First-principles data

At the DFT (r2SCAN) level, iridium in place of an copper atom in amorphous Cu$_{50}$Zr$_{50}$ (site-averaged) (remark: a learned potential made the glass) shows a m_Ir of 0.0 μB and a d$_{min}$(Ir–X), X = any neighbouring atom of 2.58 angstrom. At the ωB97M-V//ωB97X-D3(BJ) level, the gas-phase reaction HF + Si(NH2)(OSiH3)3 → NH3 + SiF(OSiH3)3 (second reactant: a molecular model of an amino group on oxide; surface modeled: silicon oxynitride) shows a ratio of the Eckart tunneling-corrected to the uncorrected rate constant for the highest TS at 100 °C of 1, a ratio of the Eckart tunneling-corrected to the uncorrected rate constant for the highest TS at 200 °C of 1, a ratio of the Eckart tunneling-corrected to the uncorrected rate constant for the highest TS at 300 °C of 1 and a ratio of the Eckart tunneling-corrected to the uncorrected rate constant for the highest TS at 400 °C of 1. At the DFT (PBEsol) level, polar orthorhombic (Pca21) Hf0.5Zr0.5O2 with Ti on 6.25% of the cation sites ((001) film at +2% biaxial strain, one quasi-random Hf15Zr15Ti2O64 cell, single domain, axis 1 the long one and 3 along the polarization as counted from fluorite) (remark: not checked against measurements) shows a 33 component of the piezoelectric stress tensor e of -2.15 C/m², a 31 component of the piezoelectric stress tensor e of -3.47 C/m², a 32 component of the piezoelectric stress tensor e of -2.15 C/m², a 15 component of the piezoelectric stress tensor e of -0.71 C/m² and a 24 component of the piezoelectric stress tensor e of 0.57 C/m². According to B2GP-PLYP-D3(BJ)//ωB97X-D3(BJ), the gas-phase dissociative ionization e⁻ + SnF4(NCMe) → SnF3(NCMe) + F⁺ + 2 e⁻ (NCMe: acetonitrile) (remark: not checked against measurements) has a thermochemical threshold E$_{th}$(0 K) of 22.14 eV.